Calculated properties

[r²SCAN] trigonal calcium magnesium phosphide (CaMg₅P₄) [P3̄m1], at 300 K: frequency below which heat is carried in 100 nm grains (50%) = 107 cm-1, frequency below which heat is carried in 100 nm grains (90%) = 267 cm-1
[r2SCAN + SOC] monoclinic AlHO₅S [C2/c], conduction-band electrons: Seebeck coefficient at 900 K (doping 1e+18 per cm³) = -546 μV/K, Seebeck coefficient at 900 K (doping 1e+19 per cm³) = -349 μV/K, Seebeck coefficient at 900 K (doping 1e+20 per cm³) = -165 μV/K
[r²SCAN] YAG (Al₅O₁₂Y₃) [Ia3̄d]: mean phonon frequency (Y) = 197 cm-1, mean phonon frequency (Al) = 454 cm-1, mean phonon frequency (O) = 485 cm-1
[r²SCAN] LiCaAs [Pnma]: formation energy = -1.23 eV/atom
[r²SCAN] Nb2Co2GaBi [I-42d], at 300 K: median free path (heat carriers) = 62 nm, median speed (heat carriers) = 2.7 km/s, median lifetime (heat carriers) = 22 ps
[r²SCAN] melilite-type Be₂Nd₂O₇Si, at 600 K: lattice thermal conductivity = 4.4 W/(m K), isotopically pure lattice thermal conductivity = 4.4 W/(m K), lattice thermal conductivity in 100 nm grains = 3.2 W/(m K), lattice thermal diffusivity = 1.4 mm²/s, isochoric heat capacity = 3.22 MJ/(m³ K), heat capacity weighted anharmonic linewidth percent of frequency = 3.6
[r2SCAN+U] CoMn2O4 [I41/amd]: net magnetic moment = 0.00 μB/atom; vs experiment: CoMn2O4 (spinel): saturation moment per atom 0.014 μB (4 K)
[r²SCAN] rhombohedral barium magnesium platinum oxide (Ba₃MgPtO₆) [R3̄c]: rms displacement at 298 K (O, c) = 0.085 Å, rms displacement at 298 K (O, perpendicular to c) = 0.087 Å
[r2SCAN + SOC] tetragonal Ag₂CdI₄ [I4̄2m], hole-type charge carriers: highest power factor over relaxation time (300 K) = 7.6 ×10¹⁰ W/(m K² s), highest power factor over relaxation time (600 K) = 22 ×10¹⁰ W/(m K² s), highest power factor over relaxation time (900 K) = 34 ×10¹⁰ W/(m K² s)
[r²SCAN] hexagonal HfO₉Si₃Sr [P6̄c2]: highest polar longitudinal frequency = 1123 cm-1
[HSE06 + SOC] monoclinic copper cadmium aluminum sulfide (CuCdAlS₃) [Cm], hole-type charge carriers: Seebeck coefficient at 900 K (doping 1e+18 per cm³) = 696 μV/K, Seebeck coefficient at 900 K (doping 1e+19 per cm³) = 497 μV/K, Seebeck coefficient at 900 K (doping 1e+20 per cm³) = 299 μV/K, Seebeck coefficient at 900 K (doping 1e+21 per cm³) = 110 μV/K
[r²SCAN] double perovskite HoO₆RuSr₂, at 600 K: cubic forces at classical thermal displacements percent of harmonic = 21, four phonon percent of heat carrying phonons scattering = 17, tunnelling percent of conductivity = 30